DFT results

PBEsol on rescaled r²SCAN geometries predicts that O trapped at a vacancy of Co in CoSi2 (Fm-3m, No. 225) (vacancy creation plus O insertion beside 2 Si, H2O dissociating to supply O and give off H2, removed Co at the pure element's chemical potential) (remark: not checked against measurements) has a solution energy (without zero-point energy) of 2.79 eV and a solution energy (with zero-point energy from r2SCAN) of 2.57 eV.
DFT-r2SCAN gives the Σ3 (111) symmetric tilt grain boundary about the [1-10] axis in CsCl-type NiAl, with Sn substituting for Al (solute coverage 3.52 atoms/nm²) a shortest Sn-Ni distance of 2.65 Å, a shortest Sn-Al distance of 3.02 Å, a Bader charge of the Sn solute of 0.27 e and an expansion normal to the boundary, relative to the clean one of 0.18 Å.